First-principles data

[r²SCAN+U+rVV10] NaTl₂MnBr₅ (sodium thallium manganese bromide) in No. 36: nearest neighbours (Mn–Br) = 2.70 Å, nearest neighbours (Na–Br) = 2.72 Å, nearest neighbours (Tl–Br) = 3.19 Å
[r²SCAN] La-Y-Pt compound LaYPt₁₀ in No. 47: width of hyperbolic range = 0.00 eV, mean interband ε2 from 800 to 2500 nm = 43
[r²SCAN] La-Mg-Al compound La₃Mg₃Al₈ in No. 71: bulk modulus = 63 GPa
[r²SCAN] ordered Hf₃In₀.₂₅Al₀.₇₅ in No. 123: theoretical band gap = 0.00 eV
[r²SCAN] La-Au-Sn compound La₂Au₃Sn₆ in No. 63: resistivity times mean free path along worst axis = 34.9 ×10⁻¹⁶ Ω m²
[r²SCAN] Cu₂ZnInS₄ (copper zinc indium sulfide) in No. 121: elastic constant (C11) = 98.4 GPa, elastic constant (C12) = 69.3 GPa, elastic constant (C13) = 66.6 GPa, elastic constant (C33) = 98.7 GPa, elastic constant (C44) = 38.8 GPa, elastic constant (C66) = 36.5 GPa
[r²SCAN+rVV10] AgPd₃Te₆ (silver palladium telluride) in No. 146: wavelength (dip in reflectance) = 740 nm, reflectance (dip in reflectance) = 63 %
[r²SCAN] Cs3PdF5 in P4/mbm: volume = 22.9 Å³ per atom
[r²SCAN+rVV10] C₁₉H₁₅N₃OS in No. 4: electron mass (at 5° from [10−1]) = 9.4 m_e, electron mass (along b) = 9.6 m_e, electron mass (at 2° from [101]) = 16 m_e
[r²SCAN+U] NiIrF₆ (nickel iridium fluoride) in No. 148: mean Bader basin volume (Ni) = 8.7 Å³, mean Bader basin volume (Ir) = 12.0 Å³, mean Bader basin volume (F) = 12.7 Å³
[r²SCAN] BaCaZnS₃ (barium calcium zinc sulfide) in No. 63 (remark: elastically unstable): density = 3.81 g/cm³
[r²SCAN] Y-Cu-Al compound YCu₆Al₅ in No. 70: absorption of a small sphere in water (400 to 700 nm) = 12 μm²/μm³, absorption of a small sphere in water (700 to 1350 nm) = 4.1 μm²/μm³
[r²SCAN+rVV10] CaEuAu2Bi2 in P3m1: energy of formation = -0.79 eV per atom
[r²SCAN] La6YIn2 in C2/m: permittivity at 633 nm (ε1) = -12, permittivity at 633 nm (ε2) = 25
[HSE] FO₅V₃ in No. 2: theoretical least direct gap = 1.71 eV
[r²SCAN] TiV2Co9 in P4/mmm: mean Bader basin volume (Ti) = 8.8 Å³, mean Bader basin volume (V) = 9.0 Å³, mean Bader basin volume (Co) = 11.8 Å³
[r²SCAN] Sr-Pd-In compound Sr₂Pd₃In₅ in No. 36: plasma frequency = 3.44 eV, rms Fermi velocity = 4.58 ×10⁵ m/s, resistivity times mean free path = 20.4 ×10⁻¹⁶ Ω m², lowest plasma frequency = 2.32 eV, highest plasma frequency = 4.41 eV, resistivity times mean free path along best axis = 12.8 ×10⁻¹⁶ Ω m²
[r²SCAN] orthorhombic dicalcium stannide: shear modulus = 19.4 GPa, Young's modulus = 48.6 GPa, Poisson ratio = 0.25, density = 3.45 g/cm³, hydrostatic bulk modulus = 30.5 GPa, universal anisotropy index = 0.63 [experimental value: density 3.47 g/cm³ (single crystal, 273 K)]
[r²SCAN] V-Zn-Al compound V₆ZnAl₅ in No. 71: bulk modulus = 117 GPa
[r²SCAN] A-site-ordered perovskite Cu₃Fe₄O₁₂Pr: mean spins with what they induce (Fe) = 4.67 μB
[r²SCAN+U shifted to the HSE06 gap] Ac₂ZnCrO₆ (actinium zinc chromium oxide) in No. 123: refractive index at 589 nm (across c) = 2.42, refractive index at 589 nm (along c) = 2.18
[r²SCAN] Sr-Au-Zn-Al compound Sr₂Au₃Zn₄Al in No. 115: volume = 20.9 Å³ per atom
[r²SCAN] LaCoIrSi2 in I-4m2: bulk modulus = 138 GPa
[r²SCAN+rVV10] WMoTeSe2S in P3m1: bulk modulus = 51 GPa
[r²SCAN+rVV10 shifted to the HSE06 gap] C₇H₁₀O₆ in No. 4: onset of direct absorption at 1 per μm = 6.50 eV, theoretical onset above band gap = 0.21 eV, onset of direct absorption at 10 per μm = 7.37 eV, direct absorption at 589 nm = 0.00 per μm, efficiency of an ideal solar cell 0.5 μm thick by direct absorption = 0.0 %
[r²SCAN] Al₃CoNiRhZr₃ in No. 174: states at the Fermi level per eV per atom of its element (Zr 4d) = 0.57, states at the Fermi level per eV per atom of its element (Co 3d) = 0.60, states at the Fermi level per eV per atom of its element (Ni 3d) = 0.38, states at the Fermi level per eV per atom of its element (Rh 4d) = 0.35, states at the Fermi level per eV per atom of its element (Al 3p) = 0.36
[r²SCAN+rVV10] Y₆RhTe₂ (yttrium rhodium telluride) in No. 189: resistivity times mean free path along worst axis = 53.6 ×10⁻¹⁶ Ω m², spin polarisation of current = 5 %
[r²SCAN] W-Pd-Cu compound WPd₃Cu₂ in No. 123: elastic constant (C11) = 330 GPa, elastic constant (C12) = 115 GPa, elastic constant (C13) = 174 GPa, elastic constant (C33) = 229 GPa, elastic constant (C44) = 117 GPa, elastic constant (C66) = 59.9 GPa
[r²SCAN] As₄Cu₂HfPd₂Zr₂ in No. 6: mean Bader charge (Hf) = 1.71 e, mean Bader charge (Zr) = 1.57 e, mean Bader charge (Pd) = -0.50 e, mean Bader charge (Cu) = 0.01 e, mean Bader charge (As) = -0.97 e
[r²SCAN+rVV10] Cl₃FRb₄ in No. 65: electron density of states mass = 0.45 m_e, effective density of conduction states at 300 K = 7.5e+18 per cm³, distance to the next conduction band = 1.00 eV, hole mass = 6.2 m_e, hole density of states mass = 9.0 m_e, effective density of valence states at 300 K = 6.8e+20 per cm³
[r²SCAN] Sc₃SeTe₂ in No. 12: interband ε2 (3 eV) = 5.6, interband ε2 (5 eV) = 7.8
[r²SCAN] Ba-Cu-Al compound Ba₂Cu₂Al in No. 71: interband ε2 (3 eV) = 6.4, interband ε2 (5 eV) = 4.4